First-principles data

According to optB88-vdW//rev-vdW-DF2, the reaction CNH* → CN* + H* on Si-terminated ZrSi2(021) (axes c < a < b) (remark: not checked against measurements) has a reaction energy with each species adsorbed separately of -0.52 eV.